First-principles data

compound  case  theory  remark  new chlorine–zirconium bond length in the product [angstrom]
surface-fluorinated monoclinic ZrO2(-111) (F coverage: 18.0 atoms/nm²)  ligand transfer F* + SiCl(CH3)3 → Cl* + SiF(CH3)3, which hands Cl to a top Zr atom (originally bonded to 5 F and 3 O), 1.33 nm² cell  r²SCAN+rVV10  other bonds change too; the product has a lower form; the starting site has a lower form; the surface is metastable, as it has a lower form  2.60